rearranged form of amorphous SiO2 with F, one impact of a neutral 50 eV Ar atom, incident along the normal, aimed at a point 0.1 Å from the middle of the widest gap between the top atoms, on a line that passes 1.84 Å from F 0.5 Å below the top and 1.56 Å from O 1.2 Å below the top, slab at 0 K, depths below the host's highest atom, negative above it / r2SCAN molecular dynamics (remark: one trajectory, not a mean; a learned potential made the glass) / depth coordinate of the projectile at time 254.1 fs 6.00 Å
ZnCl2 (bulk) [Pna21], etch reaction ZnCl2(s) + 2 N2H4(g) → ZnCl2(N2H4)2(g) / ωB97M-V//r2SCAN+rVV10 (remark: only r2SCAN+rVV10 has a lab check's verdict) / overall reaction energy, normalised to the number of atoms removed -0.46 eV
MnCl2(10-14), reaction Mn* + 2 Cl* + 2 Hacac(g) → Mn vacancy + Mn(acac)2(g) + 2 HCl(g) at a top Mn atom (originally bonded to 5 Cl), 1.58 nm² cell / ωB97M-V//r2SCAN+rVV10 (remark: r2SCAN+rVV10 missed its lab check on which materials etch) / overall reaction energy, normalised to the number of atoms removed 2.79 eV
B4C [Cm], interstitial As, with the pure elements as reservoirs / rev-vdW-DF2 with HSE06 band edges (remark: a lower state may be missing; not checked against measurements) / defect formation enthalpy with the Fermi energy at midgap 8.01 eV / stable charge state q at midgap E_F -1 e
isolated Ru atom on unsupported graphene with a carbon divacancy / r2SCAN+rVV10 (remark: this method missed its lab check) / binding energy at the most stable site, relative to the free atom (positive = bound) 7.76 eV / E_TS (through-sheet penetration, free atom = 0) -6.35 eV / formation energy at the most stable site, referenced to bulk Ru -1.09 eV / transition-state energy of through-layer migration, bulk ruthenium as reference 0.32 eV / ΔE_min (ref. adatom on pristine sheet) -6.32 eV / energy change from an adatom on the pristine sheet to the transition state for crossing the sheet -4.92 eV
gaseous Rh(NH2)2, name: diamidorhodium / r2SCAN-D4//ωB97X-D3(BJ) (remark: not checked against measurements) / ionization energy without geometry relaxation 7.67 eV / VEA 1.07 eV
diamond cubic silicon, Re interstitial defect (Re_i), charge -1, spin 1, about Td symmetry, nucleus: Re with 10 Si at 2.46 to 2.71 Å, part of the defect and with the most spin / r2SCAN on HSE06 geometries (remark: sensitive to the k-mesh) / site spin magnetisation (Voronoi-cell integration) 0.498 electrons
InGaZnO4 (amorphous, quench rate = 3 K/ps), O atom (neighbours Ga at 1.85 Å (which has 4 O), Zn at 2.03 Å (4 O), Zn at 2.07 Å (4 O), Zn at 2.09 Å (4 O)), undefected host, quenched structure no. 4, broadening width 1 eV, energies corrected to reproduce the experimental peak in ZnO / LAK with a full core hole on r2SCAN geometries (remark: such values missed their lab check; a learned potential made the glass) / oxygen K-edge photoabsorption onset (defined by σ reaching 0.25 Mb) 532.52 eV / intensity-weighted mean energy of the O K-edge absorption (528–548 eV) 538.36 eV / O K-edge XAS peak position (only peak) 534.9 eV
a free-standing (101) film of 6 cation layers cut from rutile (P42/mnm) TiO2, at +2% biaxial strain, bare / r2SCAN+rVV10 (remark: not checked against measurements) / in-plane stress along the 4.68 Å cell edge in the bulk crystal at the same strain (tensile positive) 6.67 GPa / bulk stress σ_yy at the same strain (y in-plane and perpendicular to the 4.68 Å cell edge, tension positive) 8.14 GPa / absolute value of the bulk shear stress τ_xy at the film's strain (x along the 4.68 Å lattice vector, z along the film normal) 0.05 GPa / tensile (+) or compressive (−) surface stress along the cell's 4.68 Å axis -0.76 N/m / surface stress perpendicular to the 4.68 Å cell edge (tensile positive) -0.75 N/m / absolute in-plane shear surface stress parallel to the 4.68 Å cell edge 0.03 N/m
reaction MoCp(CO)2(NO)* → MoCp(CO)2* + NO* on Mo(110) precovered with 11.4 H per nm², simulation cell of 1.75 nm² in the surface plane / harmonic transition-state theory on r2SCAN+rVV10//rev-vdW-DF2 (remark: the same calculation in rev-vdW-DF2 missed its lab check on clean surfaces' barriers; an adsorbed state may be short-lived; only an estimate, as no saddle converged; may be too fast, as any rise to the separated fragments isn't counted) / log10 k_f(200 °C) in s⁻¹ 6.1 / log10 k_f(300 °C) in s⁻¹ 7.3 / log10 k_f(400 °C) in s⁻¹ 8.2
the reaction WCp2* + H* → W(Cp)* + CpH* on W(110) / rev-vdW-DF2 (remark: the saddle is only one stage's, and another may be higher; DFT didn't follow the whole path) / W–C distance in the transition state, breaking bond 2.85 Å / d_TS(C-H), forming bond 1.10 Å / rigid-slab imaginary frequency at the first-order saddle point, given as a positive number 88 1/cm / transition-state net Bader charge of the adsorbate -1.06 e / zero-point energy correction to the forward activation energy 0.15 eV
dissociation of adsorbed CH into C and H adatoms on the Al-terminated Al3Ti(110) surface / RPBE//rev-vdW-DF2 (remark: not checked against measurements) / ΔE_rxn (species adsorbed separately) 0.88 eV
gas-phase dissociation aniline → Ph + NH2 / r2SCAN-D4//ωB97X-D3(BJ) (remark: not checked against measurements) / D_0 4.17 eV
the gas-phase reaction Zn(OtBu)2 → Zn(OH)(OtBu) + Me2C=CH2 / transition-state theory on ωB97M-V//PBE0-D3(BJ) (remark: not checked against measurements) / base-10 logarithm of the high-pressure limiting rate constant (in s⁻¹) at 200 °C -13.6 / base-10 logarithm of the high-pressure limiting rate constant (in s⁻¹) at 300 °C -8.7 / base-10 logarithm of the high-pressure limiting rate constant (in s⁻¹) at 400 °C -5.3
an antiparallel bilayer of SnSe2 on GaSe in AbbA BaC stacking, sites lettered from the bottom, anions in capitals, strained to a common lattice / DFT-LDA (remark: not checked against measurements) / d_int (distance between the layers' facing atomic planes) 3.009 Å / dipole potential step (upper vacuum relative to lower vacuum) -104.7 mV / in-plane rigid-layer mode frequency 14.7 1/cm / interlayer breathing mode frequency in the rigid-layer approximation 27.3 1/cm
gas-phase reaction TiCl(OiPr)3 → TiCl(OiPr)2 + OiPr / ωB97M(2)//PBE0-D3(BJ) (remark: not checked against measurements) / BDE at 298 K 411.5 kJ mol⁻¹
Al2O3 on InGaZn4O7 (both amorphous), model's 9 Zn atoms bonded to five O in the amorphous InGaZn4O7 in a stack / PBEsol on HSE06 geometries (remark: atoms' shifts narrowly missed their lab check; one small model of the interface) / mean initial-state Zn 2p BE shift vs. the mean line inside the a-InGaZn4O7 -0.13 eV / lowest initial-state contribution to the zinc 2p chemical shift from the mean peak position inside the amorphous InGaZn4O7 -0.42 eV / highest initial-state Zn 2p binding energy shift with respect to the average inside the a-InGaZn4O7 0.28 eV
molybdenum diphosphide [No. 36], at the r2SCAN equilibrium geometry, lattice constants ordered a < c < b / LAK + Boltzmann transport with a constant mean free path (remark: the same calculation in r2SCAN missed its lab check; so anisotropic that a polycrystal's value can lie far from the mean) / Hall carrier density at 295 K from the absolute value of the average Hall coefficient 0.669 ×10²² cm⁻³ / Hall mobility per nanometre of carrier mean free path (T = 295 K) 1.84 cm² V⁻¹ s⁻¹
Ru(0001) (clean surface), methoxo(methyl)bis(methylcyclopentadienyl)hafnium adsorbed on a full inhibitor layer of acetylacetone (enol) (bound by Hacac → C5H7O2* + ½ H2; 2.5 per nm²), less one molecule per cell,, lateral cell area: 1.57 nm² / transition-state theory on optB88-vdW//r2SCAN+rVV10 (remark: not checked against measurements; with estimated vibrations) / Arrhenius parameter E_a of molecular desorption at 250 °C 1.15 eV / log10 of the molecular desorption rate constant in s⁻¹ at 150 °C 5.0 / log10 of the molecular desorption rate constant in s⁻¹ at 250 °C 7.7 / log10 of the molecular desorption rate constant in s⁻¹ at 350 °C 9.4
AlN(10-10) surface carrying 13.0 adsorbed hydrogen atoms per nm², with no adsorbates beforehand, reaction H(g) → H(surface), lateral cell area of 0.93 nm² / r2SCAN+rVV10 (remark: not checked against measurements) / average ΔE of reaction over the coverage range from zero to the present coverage -3.18 eV
freestanding ZrO2 membrane with (001) faces and 6 cation layers, derived from the monoclinic P21/c polymorph, uncovered surfaces, 1×2 periodic cell / r2SCAN+rVV10 (remark: the same calculation in HSE06 missed its lab check; the k-mesh can miss a band edge) / IE from the bulk valence band edge (two-face mean) 7.91 eV
the Ni vacancy on Al/Ni-terminated CsCl-type NiAl(110), ideal cut / RPBE (remark: not checked against measurements) / effective formation energy for the stoichiometric composition of the bulk at 300 °C, relative to that bulk 0.71 eV
beta-gallium(III) oxide, S replacing O (S_O), charge +2, on the O site with 3 Ga at 1.84 to 1.94 Å, atom: Ga with 3 O at 1.80 to 1.84 Å and 1 S at 2.25 Å, 2.2 Å from the defect / HSE06 ΔSCF on r2SCAN geometries (remark: such values missed their lab check, which had only other elements) / Ga 2p core-level shift relative to the same site in the perfect crystal 0.93 eV / Ga 2p XPS chemical shift vs. the mean of all gallium sites in the defect-free crystal 0.98 eV
metal-ferroelectric-metal stack of (001)-oriented P4mm BaTiO3 and Rh(001) electrodes at zero bias, 17 cation planes thick, ending in BaO, fcc Rh strained to fit the film, abrupt single-domain model / r2SCAN+rVV10 (remark: this method missed its lab check; includes any change in the interface's bonding) / change in electron Schottky barrier height on polarization reversal (P away from minus toward the electrode) -0.38 eV / thick-film-scaled ΔΦ_B for electrons (P away from electrode − P toward electrode) -0.34 eV / effective screening length λ_eff -0.044 Å